Simulation summary

DD-PBE0 on HSE06 geometries run on Hf1 O2 (#29), Ta on the Hf site (Ta_Hf), charge -1, spin 1, about C1 symmetry (remark: the electron may be partly the host's own) finished: combined contribution of all hafnium atoms to the net spin magnetisation = 0.18 electrons, combined contribution of all oxygen atoms to the net spin magnetisation = 0.51 electrons, combined contribution of all tantalum atoms to the net spin magnetisation = 1.31 electrons